Simulation summary

At the GW (G0W0@PBEsol) level, K<sub>2</sub>MgCl<sub>2</sub>I<sub>2</sub> (I4/mmm) (under 1 GPa pressure) shows an onset of the high-absorption region (α ≥ 10/μm) of 7.234 eV, a reflectance at 589 nm of 7.187 %, a RI at 589 nm of 1.733, an imaginary part of the refractive index at 589 nm of 0.000, a RI at 193 nm of 2.111 and an imaginary part of the refractive index at 193 nm of 0.067.

At the r2SCAN level, potassium gold hafnium telluride (K<sub>2</sub>Au<sub>2</sub>HfTe<sub>4</sub>) (C222) shows an onset of the high-absorption region (α ≥ 10/μm) of 1.796 eV, a reflectance at 589 nm of 36.53 %, a RI at 589 nm of 3.706, an imaginary part of the refractive index at 589 nm of 1.099, a RI at 193 nm of 1.883 and an imaginary part of the refractive index at 193 nm of 1.884.

According to HSE06, rubidium indium bismuth chloride (Rb<sub>2</sub>InBiCl<sub>6</sub>) (Fm-3m) has an onset of the high-absorption region (α ≥ 10/μm) of 2.737 eV, a reflectance at 589 nm of 15.02 %, a RI at 589 nm of 2.224, an imaginary part of the refractive index at 589 nm of 0.273, a RI at 193 nm of 1.746 and an imaginary part of the refractive index at 193 nm of 0.811.

At the r2SCAN+D4 level, gallium hydride (Ga<sub>5</sub>H<sub>9</sub>) (I4mm) shows an onset of the high-absorption region (α ≥ 10/μm) of 3.265 eV, a reflectance at 589 nm of 14.68 %, a RI at 589 nm of 2.242, an imaginary part of the refractive index at 589 nm of 0.000, a RI at 193 nm of 1.620 and an imaginary part of the refractive index at 193 nm of 1.245.